Computed values

[r2SCAN-D4//ωB97X-D3(BJ)] the gas-phase dissociation SbClBr2 → SbClBr + Br (remark: not checked against measurements): bond dissociation energy (BDE) at 0 K = 2.82 eV
[r2SCAN-D4//ωB97X-D3(BJ)] gas-phase dissociation MeN=CH2 → CH2NCH2 + H, parent molecule: N-methylmethanimine (remark: not checked against measurements): bond dissociation energy (BDE) at 0 K = 3.43 eV
[r2SCAN-D4//ωB97X-D3(BJ)] C2F5CH2OH(g) dissociating to C2F5(g) and CH2OH(g), parent molecule: 2,2,3,3,3-pentafluoro-1-propanol (remark: not checked against measurements): bond dissociation energy (BDE) at 0 K = 3.57 eV
[ωB97M-V//ωB97X-D3(BJ)] gas-phase dissociation SbHMe2 → SbMe2 + H (remark: not checked against measurements): bond dissociation energy (BDE) at 0 K = 2.79 eV
[ωB97M-V//ωB97X-D3(BJ)] VS → V + S (gas phase) (remark: not checked against measurements; a ground state's spin is unsure): bond dissociation energy (BDE) at 0 K = 4.10 eV
[PBE0-D3(BJ)//ωB97X-D3(BJ)] Co(SiCl3)(CO)3(g) dissociating to Co(SiCl3)(CO)2(g) and CO(g) (remark: not checked against measurements; the double hybrid and the other functionals disagree; a ground state's spin is unsure): bond dissociation energy (BDE) at 0 K = 1.39 eV
[PBE0-D3(BJ)//ωB97X-D3(BJ)] SiCl2(NH2)2 → SiCl(NH2)2 + Cl (gas phase) (remark: not checked against measurements): bond dissociation energy (BDE) at 0 K = 4.83 eV
[ωB97M-V//ωB97X-D3(BJ)] InOCl → InCl + O (gas phase) (remark: not checked against measurements): bond dissociation energy (BDE) at 0 K = 2.07 eV
[B2GP-PLYP-D3(BJ)//ωB97X-D3(BJ)] gas-phase dissociation Zn(OiPr)2 → Zn(OiPr) + OiPr (remark: not checked against measurements): bond dissociation energy (BDE) at 0 K = 3.70 eV
[PBE0-D3(BJ)//ωB97X-D3(BJ)] gas-phase dissociation TiCpCl3 → TiCpCl2 + Cl (remark: not checked against measurements): bond dissociation energy (BDE) at 0 K = 3.55 eV
[PBE0-D3(BJ)//ωB97X-D3(BJ)] gas-phase dissociation CuH(acac) → CuH + acac, acac: acetylacetonato (remark: not checked against measurements): bond dissociation energy (BDE) at 0 K = 2.62 eV
[B2GP-PLYP-D3(BJ)//ωB97X-D3(BJ)] MoFCl5 → MoFCl4 + Cl (gas phase) (remark: not checked against measurements): bond dissociation energy (BDE) at 0 K = 1.63 eV